According to optB88-vdW//r2SCAN+rVV10, the reaction C2H5O* + H2 → EtOH + H* at a full inhibitor layer of ethanol (bound by EtOH → C2H5O* + ½ H2; 5.9 per nm²) on bare Mo(110) (1.54 nm² cell) (remark: r2SCAN+rVV10 missed its lab check on layers' densities and losses; the reference surface relaxed to a lower form) has an E(separated products) − E(separated reactants) of 0.53 eV.